ScNb2Mn3 in P4/mmm / LDA / mean density of states in a window of roughly ±0.2 eV centred on E_F 1.126 states/eV per atom / spin polarization near the Fermi level -39.36 % / largest atomic spin magnetic moment 1.699 Bohr magnetons
TaPd in P4/nmm / HSE06 / mean density of states in a window of roughly ±0.2 eV centred on E_F 0.359 states/eV per atom / average electron speed at the Fermi level 6.082 10⁵ m/s
Ti6Cd2Cu in Fmmm, +1.5% uniaxial strain parallel to [010] / r²SCAN-L / mean density of states in a window of roughly ±0.2 eV centred on E_F 0.837 states/eV per atom
Ta3Sn in Pm-3n, [111] axis strained by -1.5%, remaining dimensions unchanged / r²SCAN / mean density of states in a window of roughly ±0.2 eV centred on E_F 1.092 states/eV per atom / elastic strain energy 2.514 meV atom⁻¹ / uniaxial stress (tension positive) -2.815 GPa
MgNi2Al in P4/mmm / r²SCAN+rVV10 / mean density of states in a window of roughly ±0.2 eV centred on E_F 0.497 states/eV per atom / average electron speed at the Fermi level 4.834 10⁵ m/s / intraband plasma frequency ω_p (isotropic average) 6.236 eV / intraband plasma frequency ω_p (E ∥ ab) 5.979 eV / ħω_p,c 6.722 eV / ⟨ρλ⟩ (orientational average) 8.105 10⁻¹⁶ Ω m²
WTa in Fd-3m / r²SCAN+SOC / mean density of states in a window of roughly ±0.2 eV centred on E_F 0.750 states/eV per atom
TiPdNiIn in F-43m / PBEsol / mean density of states in a window of roughly ±0.2 eV centred on E_F 0.857 states/eV per atom / average electron speed at the Fermi level 2.996 10⁵ m/s / G_Hill 34.49 GPa / Young's modulus (Voigt–Reuss–Hill average) 96.68 GPa / elastic stiffness coefficient c11 181.7 GPa / elastic stiffness coefficient c12 154.4 GPa
Sr2Cu2GeSi in P4mm / HISS / mean density of states in a window of roughly ±0.2 eV centred on E_F 0.382 states/eV per atom